{"compound": "α-cristobalite SiO2(101) with 4.9 single silanols per nm²", "system": "etch step (*NH)SiF2(CH3) + HF(g) + H2O(g) → *NH2 + H2O(g) + SiF3(CH3)(g) (HF breaking the last Si-N back bond, with H2O as the proton's relay), 1.63 nm² cell", "method": "r²SCAN+rVV10", "calculated gap of the thin slab with its surface states (before the step) [eV]": 6.02, "calculated gap of the thin slab with its surface states (after the step, with any gaseous product gone) [eV]": 5.34}